| formula | case | functional | remark | E_seg at the most favorable segregation site, relative to a substitutional site in bulk Mo (negative if bound) [eV] |
|---|---|---|---|---|
| Pt at the Σ19 (116)[1-10] symmetric tilt grain boundary in bcc Mo | one solute atom per 0.61 nm² | RPBE | the same calculation in r2SCAN missed its lab check | -1.54 |